We ran r2SCAN+U on Mg3Ni3MnO8 (R-3m) and found that its effective mass of conduction electrons within the a–b plane is 1.1 m₀ and its electron mass parallel to the c-axis is 1.2 m₀. We ran r²SCAN on Ca2O5Te (#15) and found that its 46 component of the elastic stiffness tensor in Voigt notation is -11.0 GPa.